r²SCAN gives a (100) slab of RbTa3O7(O2) (space group C2/m, monoclinic) a semilocal ionisation energy of 4.59 eV and a semilocal electron affinity of 1.67 eV.

r2SCAN+rVV10 gives a (001) slab of thallium trichloride (space group C2/m, monoclinic) a semilocal ionisation energy of 8.37 eV and a semilocal electron affinity of 5.83 eV.